| compound | symmetry | method | remark | formation energy per atom [eV/atom] |
|---|---|---|---|---|
| Ba2SrMg | P4/mmm | LDA | doubtful: it includes the strain energy of another functional's geometry | 0.0 |